carbon tetrafluoride (CF<sub>4</sub>) (space group C2/c, no. 15) was studied in r2SCAN+D3(BJ) (remark: doubtful), where its hole effective mass (harmonic mean over directions) equals 8.466 mₑ.
VSSe (space group P6<sub>3</sub>mc, no. 186) was studied in r2SCAN+rVV10 (remark: not the ground state; doubtful), where its density of states N(E) averaged over approximately E<sub>F</sub> ± 0.2 eV equals 0.810 states/eV per atom, its G<sub>VRH</sub> equals 29.73 GPa, its VRH Young's modulus equals 73.19 GPa, its c<sub>11</sub> equals 160.4 GPa, its c<sub>12</sub> equals 31.03 GPa and its c<sub>13</sub> equals 12.66 GPa.
C<sub>4</sub>H<sub>4</sub>Cl<sub>2</sub> (space group P-1, no. 2) (pressure: 1.5 GPa) was studied in evGW@r2SCAN, where its theoretical E<sub>g</sub> (direct) equals 5.696 eV.
Within DFT-HSE06, MnAu<sub>8</sub>Cu<sub>2</sub> (space group C2/m, no. 12) (+0.75% equibiaxial strain in (100)) is found to have a magnetic moment per atom of 0.40 μ_B/atom.
Within DFT-r2SCAN, Hf2NbMo3 (space group R-3m) (+2% biaxial strain in the (0001) plane) is found to have a lattice constant a of 5.458 Å, a c-axis length of 13.09 Å, a density of 10.88 g/cm3, an average nearest-neighbor distance of 2.845 Å, a shortest Nb–X distance (X in the first shell) of 2.691 Å and a maximum first-shell bond length around niobium of 2.691 Å.
KH<sub>2</sub>PO<sub>3</sub>Te (space group Cm, no. 8) was studied in WC, where its theoretical E<sub>g</sub> (direct) equals 3.046 eV.
TiPd2In (space group P4/mmm) was studied in MACE-MPA-0 (machine-learned potential), where its formation energy from the elements equals -0.56 eV atom⁻¹.
HfMn2Ni9 (space group P4/mmm) was studied in DFT-r2SCAN, where its lattice constant a equals 3.611 Å, its c-axis length equals 10.76 Å, its density equals 9.665 g/cm3, its average nearest-neighbor distance equals 2.507 Å, its shortest Hf–X distance (X in the first shell) equals 2.554 Å and its maximum first-shell bond length around hafnium equals 2.618 Å.